First-principles data

## PtSi3P2 (P1)
DFT-HSE06 results
calculated smallest direct gap: 1.759 eV

## GeSi3O8 (P3), under uniaxial strain of +1.6% in the [0001] direction, other dimensions fixed
DFT (LDA) results
calculated smallest direct gap: 4.778 eV

## Cu3In2GaSe6 (P-4m2), +0.5% biaxial strain parallel to (001)
PBE0 results
calculated smallest direct gap: 1.400 eV

## LaTaO4 (P21)
DFT-PBEsol results
calculated smallest direct gap: 2.571 eV

## Ag3CuCl2Br2 (R-3m), at 4 GPa
PBE0 results
calculated smallest direct gap: 2.521 eV

## Ag3HBr2 (P-3m1)
HSE06@PBE results
calculated smallest direct gap: 1.552 eV

## ZnSiO3 ilmenite, at p = 4.5 GPa
DFT (LDA) results
calculated smallest direct gap: 4.812 eV

## ScAlN2 (P4/mmm), -1% axial strain in the [100] direction
WC results
calculated smallest direct gap: 0.555 eV

## beta-NaFeO2-type ZnGeN2, -0.5% biaxial strain parallel to (001)
PBE0@PBE results
calculated smallest direct gap: 3.646 eV
observed: unstrained ZnGeN2 (Pna21): band gap = 3.2 eV

## Sc4InN5 (I4/m), +2% biaxial strain in the (001) plane, other dimensions held
DFT-r2SCAN results
calculated smallest direct gap: 1.915 eV

## CdPSe3 (R-3), -1% biaxial strain parallel to (0001)
r2SCAN+D3(BJ) results
calculated smallest direct gap: 2.068 eV

## Zn4PTe2Br (Pmm2)
PBE0@PBE results
calculated smallest direct gap: 2.363 eV